amorphous mixed oxide of indium, gallium and zinc in the atomic proportions 1:1:4, Zn atom (neighbours O at 1.87, 1.88, 2.07 and 2.21 Å; nearest metal Zn at 2.88 Å; 2.3 Å from the defect) at an O vacancy (charge +2; the missing O was bonded to 1 Ga and 3 Zn; nearest metals Zn at 1.8 Å, Zn at 2.3 Å, Zn at 2.3 Å, Ga at 2.3 Å and Ga at 3.2 Å) | HSE06 on r2SCAN geometries (remark: such values missed their lab check; a learned potential made the glass; includes a lasting rearrangement of the glass) | ⁶⁷Zn NMR quadrupolar coupling parameter C_Q: 34.0 MHz | asymmetry parameter η of the electric field gradient tensor: 0.88
SiI2 adsorbed on Si-terminated IrSi(011) (axes b < a < c) | optB88-vdW//rev-vdW-DF2 (remark: the same calculation in rev-vdW-DF2 missed its lab check) | adsorption energy E_ads (negative = bound): -3.27 eV | formation energy relative to HI(g), SiH4(g) and H2(g): -3.39 eV